DFT results

Task: estimate the r²SCAN result for Tl$_5$Gd$_3$O$_{12}$ [P$\bar{3}$m1].
Answer: density 9.12 g/cm³, formation energy with respect to competing phases 40 meV atom⁻¹, cohesive energy per atom 4.67 eV/atom and DOS at the Fermi level 0.13 per eV per atom

Task: estimate the r²SCAN+U result for Cu$_5$MgCo$_{12}$O$_{24}$ [I$\bar{4}$m2] (remark: the magnetic order is undecided).
Answer: maximum atomic magnetic moment μ$_{max}$ 0.68 Bohr magnetons, magnetization 0.03 T and E(lowest non-FM order) − E(FM) -16 meV per magnetic atom

Task: estimate the r²SCAN+U result for Ga2CrO5 [C2/m] (remark: the magnetic order is undecided).
Answer: maximum atomic magnetic moment μ$_{max}$ 1.93 Bohr magnetons, magnetization 0.30 T, absolute DOS spin polarization at E$_F$ 100 % and E(lowest non-FM order) − E(FM) 0.0 meV per magnetic atom

Task: estimate the r²SCAN result for Co$_3$Ge [P6$_3$/mmc].
Answer: bulk elastic modulus 188 GPa

Q: What does r²SCAN give for Zn$_2$Ga$_2$O$_5$ [C2/m]?
A: The atomic volume is 10.3 Å³/atom.

Q: What does r²SCAN+rVV10 give for a ZrSiTe$_4$(010) slab [Cmc2$_1$]?
A: The IP is 4.86 eV.

Task: estimate the r²SCAN result for CaHf$_5$Pd [P2$_1$/m].
Answer: total magnetic moment per atom 0.00 μ_B/atom

Q: What does r²SCAN give for Nb$_3$Ag$_5$ [P$\bar{1}$]?
A: The atomic volume is 17.6 Å³/atom.

Task: estimate the SCAN result for Ba$_2$BeP$_2$ [Ibam].
Answer: computed min. direct gap 0.87 eV

Task: estimate the r²SCAN result for Ca21Bi8Br18 [Fm-3m].
Answer: total magnetic moment per atom 0.00 μ_B/atom

Q: What does r²SCAN+rVV10 give for PF3 [P63]?
A: The atomic volume is 18.8 Å³/atom.

Q: What does r²SCAN give for BaSrGe$_4$ [P$\bar{3}$m1]?
A: The total magnetic moment per atom is 0.00 μ_B/atom.

Task: estimate the r²SCAN result for Ti$_4$In$_3$B$_2$ [Pm] (remark: the magnetic order is undecided).
Answer: maximum atomic magnetic moment μ$_{max}$ 0.93 Bohr magnetons, magnetization 0.03 T and absolute DOS spin polarization at E$_F$ 6 %

Q: What does r²SCAN+rVV10 give for Ba$_2$Hg$_6$ScCr$_3$Os$_4$O$_{24}$ [R$\bar{3}$]?
A: The maximum atomic magnetic moment μ$_{max}$ is 2.37 Bohr magnetons, the magnetization is 0.07 T and the E(lowest non-FM order) − E(FM) is -119 meV per magnetic atom.

Task: estimate the r²SCAN result for Fe$_2$Co [P$\bar{3}$m1].
Answer: bulk elastic modulus 197 GPa

Q: What does r²SCAN give for Zr3Nb2Sn2Ge [Ima2]?
A: The ΔE$_f$ is -0.57 eV/atom.

Q: What does r²SCAN give for a Pm$_3$Ag$_2$(105) slab [P4/mmm]?
A: The work function φ is 3.26 eV.

Q: What does HSEsol give for K$_2$Ta$_3$Br$_9$ [C2/m]?
A: The atomic volume is 29.6 Å³/atom.

Q: What does r²SCAN give for Ba$_2$InCrN$_4$ [P$\bar{1}$]?
A: The total magnetic moment per atom is 0.00 μ_B/atom.

Task: estimate the r²SCAN result for PtCrO4 [I41md].
Answer: maximum atomic magnetic moment μ$_{max}$ 1.94 Bohr magnetons, magnetization 0.38 T, absolute DOS spin polarization at E$_F$ 100 % and E(lowest non-FM order) − E(FM) 47 meV per magnetic atom

Q: What does r²SCAN give for MnAl$_2$Si [P4$_2$/mnm]?
A: The density is 3.76 g/cm³, the formation energy with respect to competing phases is 88 meV atom⁻¹ and the cohesive energy per atom is 3.93 eV/atom.

Q: What does r²SCAN+U give for YCu$_6$O$_8$ [Fm$\bar{3}$m]?
A: The atomic volume is 13.2 Å³/atom.

Q: What does r²SCAN+U+rVV10 give for NiFe$_2$Cl$_6$ [P$\bar{3}$m1]?
A: The density is 3.37 g/cm³ and the formation energy with respect to competing phases is 2 meV atom⁻¹.

Task: estimate the r²SCAN result for LiGaTe2 [P41212].
Answer: ΔE$_f$ -0.70 eV/atom

Task: estimate the r²SCAN result for SrCoF$_6$ [R$\bar{3}$].
Answer: bulk elastic modulus 53 GPa

Task: estimate the r²SCAN+rVV10 result for CsPbBSe$_3$ [P2$_1$3].
Answer: total magnetic moment per atom 0.00 μ_B/atom

Task: estimate the G0W0 with the Bethe-Salpeter equation (from r²SCAN) result for NaAlVO$_4$F [C2/c] (remark: estimated for the indirect exciton, with the direct one at 3.76 eV).
Answer: computed optical gap E$_{opt}$ from G_0W_0 plus the Bethe-Salpeter equation 3.61 eV

Q: What does r²SCAN+U give for Ni$_3$NbO$_6$ [R3] (remark: the magnetic order is undecided)?
A: The total magnetic moment per atom is 0.10 μ_B/atom.

Q: What does r²SCAN give for an Y$_2$Cr$_3$S$_{12}$(001) slab [P$\bar{1}$]?
A: The work function φ is 5.88 eV.

Q: What does r²SCAN give for a Cs$_4$CdSbAs(0001) slab [R3m]?
A: The surface energy per unit area is 0.12 J m⁻².

Task: estimate the r²SCAN result for LaCu$_3$O$_6$ [R$\bar{3}$m].
Answer: ΔE$_f$ -1.33 eV/atom

Task: estimate the r²SCAN result for Ag$_2$OF [P$\bar{3}$m1] (remark: the magnetic order is undecided).
Answer: maximum atomic magnetic moment μ$_{max}$ 0.27 Bohr magnetons, magnetization 0.05 T, absolute DOS spin polarization at E$_F$ 37 % and E(lowest non-FM order) − E(FM) -7 meV per magnetic atom